Simulation summary

[scalar-relativistic r2SCAN] isolated neutral C–Tc atom pair, lowest electronic state found, spin-unrestricted: net number of unpaired electrons at 0.45 Å = 1, net number of unpaired electrons at 0.5 Å = 1, net number of unpaired electrons at 0.6 Å = 1, net number of unpaired electrons at 0.7 Å = 1, net number of unpaired electrons at 0.8 Å = 1, net number of unpaired electrons at 0.9 Å = 1